Simulation summary

When C15 CaNi$_2$ is calculated with r2SCAN, the average volume per atom is 15.0 Å3/atom.

We ran r²SCAN+rVV10 on Cs$_2$Ba$_5$S$_2$ in P$\bar{3}$m1, #164 and found that its average volume per atom is 56.0 Å3/atom.

When HfAl in P4/mmm, #123 is calculated with r2SCAN, the average volume per atom is 18.6 Å3/atom.

When La6Cu7GaO14 in R-3 is calculated with PBEsol, the average volume per atom is 16.6 Å3/atom.